At the LDA level, FeZnSn2O6 [R3] shows an average DOS within approximately ±0.4 eV of the Fermi level of 0.401 states/eV per atom, a degree of spin polarisation around E_F of -95.87 % and a maximum atom-resolved spin moment of 3.657 Bohr magnetons.

According to optB88-vdW, Sc2Cu3Ga [R-3m] has an average DOS within approximately ±0.4 eV of the Fermi level of 0.866 states/eV per atom.

At the r²SCAN+SOC level, neutral antisite Rh on the Al sublattice (RhAl) in Ti2RhPtCu2Al2 [P-4m2] (periodic cell with 32 atoms) shows an average DOS within approximately ±0.4 eV of the Fermi level of 0.589 states/eV per atom.

According to HSE06, MgScGa [P31m] has an average DOS within approximately ±0.4 eV of the Fermi level of 0.240 states/eV per atom.

According to r²SCAN-L, Cu substituting for Ni in Zr4FeNi [I422] (1 in 4) has an average DOS within approximately ±0.4 eV of the Fermi level of 1.169 states/eV per atom.

According to r²SCAN+SOC, Pt4Cu2Al9 [P-1] has an average DOS within approximately ±0.4 eV of the Fermi level of 0.204 states/eV per atom.

According to HSE06, Mn substituting for Ga in Ti2GaC MAX phase [P63/mmc] (1 in 8) has an average DOS within approximately ±0.4 eV of the Fermi level of 0.299 states/eV per atom, a degree of spin polarisation around E_F of 4.72 %, a net spin magnetization integrated over the cell of 4.192 Bohr magnetons and a maximum atom-resolved spin moment of 4.475 Bohr magnetons.

At the PBEsol level, Cu on the W site (CuW) in D019 WIr3 [P6_3/mmc] (sublattice concentration 1/6) shows an average DOS within approximately ±0.4 eV of the Fermi level of 0.579 states/eV per atom.